DFT results

## Y2PdGe3 (#69)
r²SCAN results
colour CIELAB (L*): 76
colour CIELAB (a*): 0.00
colour CIELAB (b*): 2
colour CIELAB (C*): 2

## Y2Al (I4/mmm)
r²SCAN results
colour CIELAB (L*): 77
colour CIELAB (a*): 0.00
colour CIELAB (b*): 5
colour CIELAB (C*): 5

## Y3Mg3CuGa2 (#189)
r²SCAN results
colour CIELAB (L*): 83
colour CIELAB (a*): -6
colour CIELAB (b*): 4
colour CIELAB (C*): 8

## AgCo2Se4 (Fd-3m)
r²SCAN results
colour CIELAB (L*): 73
colour CIELAB (a*): -2
colour CIELAB (b*): 4
colour CIELAB (C*): 4

## MgRhCuZn (#216)
r²SCAN results
colour CIELAB (L*): 80
colour CIELAB (a*): 3
colour CIELAB (b*): 10
colour CIELAB (C*): 11

## Li7Ba2 (#166)
r²SCAN results
colour CIELAB (L*): 90
colour CIELAB (a*): 1
colour CIELAB (b*): 4
colour CIELAB (C*): 4

## TiAuZn (P-62m)
r²SCAN results
colour CIELAB (L*): 81
colour CIELAB (a*): -1
colour CIELAB (b*): 5
colour CIELAB (C*): 5

## Sr3Ni2As4 (#12)
r²SCAN results
colour CIELAB (L*): 72
colour CIELAB (a*): 0.00
colour CIELAB (b*): 5
colour CIELAB (C*): 5

## Ca2Zn5Si3 (#115)
r²SCAN results
colour CIELAB (L*): 81
colour CIELAB (a*): 1
colour CIELAB (b*): -3
colour CIELAB (C*): 3

## BaAu2AlGe (#129)
r²SCAN results
colour CIELAB (L*): 78
colour CIELAB (a*): -2
colour CIELAB (b*): 4
colour CIELAB (C*): 5

## Li4Pt2CdZn (#115)
r²SCAN results
colour CIELAB (L*): 85
colour CIELAB (a*): 2
colour CIELAB (b*): 8
colour CIELAB (C*): 8

## LiMg2Ag (Fm-3m)
r²SCAN results
colour CIELAB (L*): 73
colour CIELAB (a*): 45
colour CIELAB (b*): -13
colour CIELAB (C*): 47

## La6Ni2Al (#71)
r²SCAN results
colour CIELAB (L*): 82
colour CIELAB (a*): 0.00
colour CIELAB (b*): 3
colour CIELAB (C*): 3

## Ba2Mg3Zn4 (#64)
r²SCAN results
colour CIELAB (L*): 83
colour CIELAB (a*): 3
colour CIELAB (b*): 4
colour CIELAB (C*): 5

## Mg5Au (Cmcm)
r²SCAN results
colour CIELAB (L*): 94
colour CIELAB (a*): 0.00
colour CIELAB (b*): 1
colour CIELAB (C*): 1

## MgTi3S6 (#164)
r2SCAN+rVV10 results
colour CIELAB (L*): 62
colour CIELAB (a*): 4
colour CIELAB (b*): 1
colour CIELAB (C*): 4

## MgZn2Ga3 (#166)
r²SCAN results
colour CIELAB (L*): 94
colour CIELAB (a*): 0.00
colour CIELAB (b*): 1
colour CIELAB (C*): 1

## GaZr5S8 (#12)
r²SCAN results
colour CIELAB (L*): 54
colour CIELAB (a*): 3
colour CIELAB (b*): -8
colour CIELAB (C*): 9

## YMgRhAu (#216)
r²SCAN results
colour CIELAB (L*): 78
colour CIELAB (a*): 1
colour CIELAB (b*): 9
colour CIELAB (C*): 9

## TaCoIrZn (#216)
r²SCAN results
colour CIELAB (L*): 75
colour CIELAB (a*): -1
colour CIELAB (b*): -1
colour CIELAB (C*): 1

## YMgCuIn (#216)
r²SCAN results
colour CIELAB (L*): 73
colour CIELAB (a*): 0.00
colour CIELAB (b*): -9
colour CIELAB (C*): 9

## PdSb2 (#58)
r²SCAN results
colour CIELAB (L*): 84
colour CIELAB (a*): -3
colour CIELAB (b*): 1
colour CIELAB (C*): 3

## Ru2ZnB (#63)
r²SCAN results
colour CIELAB (L*): 79
colour CIELAB (a*): -4
colour CIELAB (b*): 0.00
colour CIELAB (C*): 4

## NdIr3B2 (#191)
r²SCAN results
colour CIELAB (L*): 79
colour CIELAB (a*): -1
colour CIELAB (b*): 9
colour CIELAB (C*): 9